r2SCAN+rVV10 run on Zn3Te2Se [#9], Li_i (remark: may include the filling of a band) finished: binding energy for single-Li insertion = -0.71 eV, intercalation voltage for one added Li atom = -0.71 V
r2SCAN+rVV10 run on Mg2Cd2TeSe3 [C2], interstitial Li (remark: may include the filling of a band) finished: binding energy for single-Li insertion = -0.04 eV, intercalation voltage for one added Li atom = -0.04 V
DFT-r2SCAN run on pyrite-type platinum dinitride, Li_i finished: binding energy for single-Li insertion = -2.75 eV, intercalation voltage for one added Li atom = -2.75 V, lattice volume expansion due to a single lithium interstitial = 9.9 Å3, M_tot(host cell + one Li atom) − M_tot(host cell) = 0.00 Bohr magnetons
DFT-r2SCAN run on AlIn2N3 [#36], Li_i (remark: may include the filling of a band) finished: binding energy for single-Li insertion = -0.75 eV, intercalation voltage for one added Li atom = -0.75 V
DFT-PBEsol run on palladium(II) metaarsenate [#162], Li_i finished: binding energy for single-Li insertion = 2.01 eV, intercalation voltage for one added Li atom = 2.01 V, lattice volume expansion due to a single lithium interstitial = 10.8 Å3, M_tot(host cell + one Li atom) − M_tot(host cell) = 0.41 Bohr magnetons
DFT-r2SCAN run on YSi3 [#139], Li_i finished: binding energy for single-Li insertion = -0.24 eV, intercalation voltage for one added Li atom = -0.24 V, lattice volume expansion due to a single lithium interstitial = 12.2 Å3, M_tot(host cell + one Li atom) − M_tot(host cell) = 0.00 Bohr magnetons
DFT-r2SCAN run on strontium monoaluminate [#4], Li_i (remark: may include the filling of a band) finished: binding energy for single-Li insertion = -1.15 eV, intercalation voltage for one added Li atom = -1.15 V
DFT-r2SCAN run on D03 CoFe3 [#225], Li_i finished: binding energy for single-Li insertion = -4.85 eV, intercalation voltage for one added Li atom = -4.85 V, lattice volume expansion due to a single lithium interstitial = 13.7 Å3, M_tot(host cell + one Li atom) − M_tot(host cell) = 0.42 Bohr magnetons